DFT results

Ba3AlP3 (Pnma) by r2SCAN+rVV10 => Ba 5p orbital occupancy per atom 6.0, centroid of the occupied Ba 5p PDOS (E_VBM = 0) -12.87 eV, Al 3p orbital occupancy per atom 2.0, P 3p orbital occupancy per atom 4.6, centroid of the occupied P 3p PDOS (E_VBM = 0) -1.28 eV